Calculated properties

At the r2SCAN meta-GGA level, LiBa3RuIrO9 [P63mc] shows a mean Bader charge on lithium atoms of 0.91 e, a mean Bader charge on barium atoms of 1.63 e, a mean Bader charge on ruthenium atoms of 2.00 e, a mean Bader charge on iridium atoms of 2.12 e and a mean Bader charge on oxygen atoms of -1.10 e.